{"compound": "Pca2₁ Hf0.5Zr0.5O2 with 3.12% Mg on cation sites, compensated by vacancies on 1.56% of O sites", "system": "(111) thin film, in-plane biaxial strain +2%, one Zr16Hf15MgO63 quasirandom supercell, homogeneous ferroelectric switching along the polar/spacer layer-exchange path", "method": "r2SCAN", "remark": "not checked against measurements", "total energy change on polarization reversal with the dopant configuration frozen [meV per formula unit]": 11.2, "P_s along c (ΔP/2) [μC cm⁻²]": 42.5}
{"compound": "polar orthorhombic (Pca21) Hf0.5Zr0.5O2 with Ce on 6.25% of the cation sites", "system": "stress-free, one quasi-random Hf15Zr15Ce2O64 cell, uniform polarization reversal with the polar and spacer layers swapping roles", "method": "PBEsol", "remark": "not checked against measurements", "total energy change on polarization reversal with the dopant configuration frozen [meV per formula unit]": -0.3, "P_s along c (ΔP/2) [μC cm⁻²]": 51.7}
{"compound": "polar orthorhombic (Pca21) HfO2 with B on 6.25% of the cation sites and compensating vacancies on 1.56% of the O sites", "system": "stress-free, one quasi-random Hf30B2O63 cell, uniform polarization reversal with the polar and spacer layers swapping roles", "method": "PBEsol", "remark": "not checked against measurements", "total energy change on polarization reversal with the dopant configuration frozen [meV per formula unit]": 75.0, "P_s along c (ΔP/2) [μC cm⁻²]": 41.3}
{"compound": "polar orthorhombic (Pca21) ZrO2 with Sc on 3.12% of the cation sites and Nb on 3.12% of the cation sites", "system": "stress-free, one quasi-random Zr30ScNbO64 cell, uniform polarization reversal with the polar and spacer layers swapping roles", "method": "LDA", "remark": "not checked against measurements", "total energy change on polarization reversal with the dopant configuration frozen [meV per formula unit]": -0.2, "P_s along c (ΔP/2) [μC cm⁻²]": 56.6}
{"compound": "Pca2₁ ZrO2 with 6.25% Sc on cation sites, compensated by vacancies on 1.56% of O sites", "system": "(001) thin film, in-plane biaxial strain +3%, one Zr30Sc2O63 quasirandom supercell, homogeneous ferroelectric switching along the polar/spacer layer-exchange path", "method": "LDA", "remark": "not checked against measurements", "total energy change on polarization reversal with the dopant configuration frozen [meV per formula unit]": 6.1, "P_s along c (ΔP/2) [μC cm⁻²]": 42.5}
{"compound": "polar orthorhombic (Pca21) HfO2 with La on 3.12% of the cation sites and Ta on 3.12% of the cation sites", "system": "stress-free, one quasi-random Hf30LaTaO64 cell, uniform polarization reversal with the polar and spacer layers swapping roles", "method": "r2SCAN+rVV10", "remark": "not checked against measurements", "total energy change on polarization reversal with the dopant configuration frozen [meV per formula unit]": 0.2, "P_s along c (ΔP/2) [μC cm⁻²]": 53.2}
{"compound": "Pca2₁ HfO2 with 25% Zr on the cation sites", "system": "mechanically free, single SQS configuration Hf24Zr8O64, uniform polarization flip, spacer layers turn polar and polar layers turn into spacers", "method": "r2SCAN+rVV10", "remark": "not checked against measurements", "total energy change on polarization reversal with the dopant configuration frozen [meV per formula unit]": 0.1, "P_s along c (ΔP/2) [μC cm⁻²]": 53.8}
{"compound": "o-ZrO2 (Pca2₁, polar) with 3.12% of O sites vacant and uncompensated", "system": "unclamped Zr32O62 supercell, homogeneous polarization inversion that interconverts the polar and nonpolar layers", "method": "r2SCAN", "remark": "not checked against measurements; an electronic state is unsure", "total energy change on polarization reversal with the dopant configuration frozen [meV per formula unit]": 13.9, "P_s along c (ΔP/2) [μC cm⁻²]": 52.8}
{"compound": "wurtzite Al0.75Sc0.25N alloyed with La at 8.33% of the cation sites", "system": "(0001) film with ε_xx = ε_yy = -1% in the film plane, one Al32Sc12La4N48 SQS supercell, all dipoles reversed together via the layered hexagonal structure", "method": "LDA", "remark": "not checked against measurements", "total energy change on polarization reversal with the dopant configuration frozen [meV per formula unit]": 21.6, "P_s along c (ΔP/2) [μC cm⁻²]": 116.2}
{"compound": "polar Pca2₁ phase of Hf0.5Zr0.5O2 with 12.5 cat.% Lu and 12.5 cat.% Ta", "system": "mechanically free, single SQS configuration Hf12Zr12Lu4Ta4O64, uniform polarization flip, spacer layers turn polar and polar layers turn into spacers", "method": "r2SCAN", "remark": "not checked against measurements", "total energy change on polarization reversal with the dopant configuration frozen [meV per formula unit]": -6.1, "P_s along c (ΔP/2) [μC cm⁻²]": 51.4}
{"compound": "Pca2₁ HfO2 with 6.25% In on cation sites, compensated by vacancies on 1.56% of O sites", "system": "mechanically free, single SQS configuration Hf30In2O63, uniform polarization flip, spacer layers turn polar and polar layers turn into spacers", "method": "r2SCAN", "remark": "not checked against measurements", "total energy change on polarization reversal with the dopant configuration frozen [meV per formula unit]": 7.8, "P_s along c (ΔP/2) [μC cm⁻²]": 48.5}
{"compound": "Pca2₁ HfO2 with 6.25% Lu on cation sites, compensated by vacancies on 1.56% of O sites", "system": "mechanically free, single SQS configuration Hf30Lu2O63, uniform polarization flip, spacer layers turn polar and polar layers turn into spacers", "method": "LDA", "remark": "not checked against measurements", "total energy change on polarization reversal with the dopant configuration frozen [meV per formula unit]": 15.4, "P_s along c (ΔP/2) [μC cm⁻²]": 52.2}
{"compound": "ZrO2:(Ta,N) in the polar Pca2₁ phase, 3.12% cation-site Ta and 1.56% anion-site N", "system": "mechanically free, single SQS configuration Zr31TaO63N, uniform polarization flip, spacer layers turn polar and polar layers turn into spacers", "method": "LDA", "remark": "not checked against measurements", "total energy change on polarization reversal with the dopant configuration frozen [meV per formula unit]": 6.6, "P_s along c (ΔP/2) [μC cm⁻²]": 57.0}
{"compound": "Pca2₁ HfO2 with 3.12% Co on cation sites, compensated by vacancies on 1.56% of O sites", "system": "mechanically free, single SQS configuration Hf31CoO63, uniform polarization flip, spacer layers turn polar and polar layers turn into spacers", "method": "LDA", "remark": "not checked against measurements", "total energy change on polarization reversal with the dopant configuration frozen [meV per formula unit]": 20.9, "P_s along c (ΔP/2) [μC cm⁻²]": 54.1}
{"compound": "Pca2₁ Hf0.5Zr0.5O2 with 6.25% Ce on the cation sites", "system": "(111) thin film, in-plane biaxial strain +2%, one Hf15Zr15Ce2O64 quasirandom supercell, homogeneous ferroelectric switching along the polar/spacer layer-exchange path", "method": "r2SCAN", "remark": "not checked against measurements", "total energy change on polarization reversal with the dopant configuration frozen [meV per formula unit]": 0.2, "P_s along c (ΔP/2) [μC cm⁻²]": 43.9}
{"compound": "Pca2₁ ZrO2 with 3.12% Sr on cation sites, compensated by vacancies on 1.56% of O sites", "system": "(001) thin film, in-plane biaxial strain +3%, one Zr31SrO63 quasirandom supercell, homogeneous ferroelectric switching with the path passing through the tetragonal polymorph", "method": "PBEsol", "remark": "not checked against measurements; the tetragonal structure is no minimum here, so the path may pass by others", "total energy change on polarization reversal with the dopant configuration frozen [meV per formula unit]": 13.8, "P_s along c (ΔP/2) [μC cm⁻²]": 36.4}
{"compound": "HfO2:(La,F) in the polar Pca2₁ phase, 12.5% cation-site La and 6.25% anion-site F", "system": "mechanically free, single SQS configuration Hf28La4O60F4, uniform polarization flip, spacer layers turn polar and polar layers turn into spacers", "method": "PBEsol", "remark": "not checked against measurements", "total energy change on polarization reversal with the dopant configuration frozen [meV per formula unit]": 67.9, "P_s along c (ΔP/2) [μC cm⁻²]": 43.9}
{"compound": "Pca2₁ Hf0.5Zr0.5O2 with 6.25% La on cation sites, compensated by vacancies on 1.56% of O sites", "system": "(111) thin film, in-plane biaxial strain 0%, one Hf15Zr15La2O63 quasirandom supercell, homogeneous ferroelectric switching along the polar/spacer layer-exchange path", "method": "r2SCAN", "remark": "not checked against measurements", "total energy change on polarization reversal with the dopant configuration frozen [meV per formula unit]": 26.7, "P_s along c (ΔP/2) [μC cm⁻²]": 44.3}
{"compound": "Y-doped, O-deficient Pca2_1 ZrO2 with Y on 6.25% of cation sites and O vacancies on 1.56% (charge-compensating) plus 3.12% (uncompensated) of the O sites", "system": "mechanically free, single SQS configuration Zr30Y2O61, uniform polarization flip, spacer layers turn polar and polar layers turn into spacers", "method": "LDA", "remark": "not checked against measurements; an electronic state is unsure", "total energy change on polarization reversal with the dopant configuration frozen [meV per formula unit]": 10.2, "P_s along c (ΔP/2) [μC cm⁻²]": 53.6}
{"compound": "HfO2:(Y,F) in the polar Pca2₁ phase, 3.12% cation-site Y and 1.56% anion-site F", "system": "mechanically free, single SQS configuration Hf31YO63F, uniform polarization flip, spacer layers turn polar and polar layers turn into spacers", "method": "LDA", "remark": "not checked against measurements", "total energy change on polarization reversal with the dopant configuration frozen [meV per formula unit]": 17.0, "P_s along c (ΔP/2) [μC cm⁻²]": 55.4}
{"compound": "Pca2₁ Hf0.5Zr0.5O2 with 3.12% Ce on the cation sites", "system": "mechanically free, single SQS configuration Zr16Hf15CeO64, uniform polarization flip, spacer layers turn polar and polar layers turn into spacers", "method": "PBEsol", "remark": "not checked against measurements", "total energy change on polarization reversal with the dopant configuration frozen [meV per formula unit]": -0.4, "P_s along c (ΔP/2) [μC cm⁻²]": 53.1}
{"compound": "polar orthorhombic (Pca21) Hf0.75Zr0.25O2 with uncompensated vacancies on 1.56% of the O sites", "system": "stress-free, one quasi-random Hf24Zr8O63 cell, uniform polarization reversal with the polar and spacer layers swapping roles", "method": "LDA", "remark": "not checked against measurements", "total energy change on polarization reversal with the dopant configuration frozen [meV per formula unit]": 6.6, "P_s along c (ΔP/2) [μC cm⁻²]": 57.3}
{"compound": "Pca2_1 Hf0.5Zr0.5O2:(Y,Sc) with 6.25% Y and 6.25% Sc on the cation sublattice and 3.12% charge-compensating V_O on the O sublattice", "system": "zero stress, one Hf14Zr14Y2Sc2O62 SQS supercell, coherent switching path through the t-phase", "method": "r2SCAN", "remark": "not checked against measurements; the polar phase is strongly distorted", "total energy change on polarization reversal with the dopant configuration frozen [meV per formula unit]": 13.5, "P_s along c (ΔP/2) [μC cm⁻²]": 36.6}
{"compound": "polar Pca2₁ phase of HfO2 with 12.5 cat.% Lu and 12.5 cat.% Ta", "system": "mechanically free, single SQS configuration Hf24Lu4Ta4O64, uniform polarization flip, spacer layers turn polar and polar layers turn into spacers", "method": "LDA", "remark": "not checked against measurements", "total energy change on polarization reversal with the dopant configuration frozen [meV per formula unit]": -4.0, "P_s along c (ΔP/2) [μC cm⁻²]": 56.7}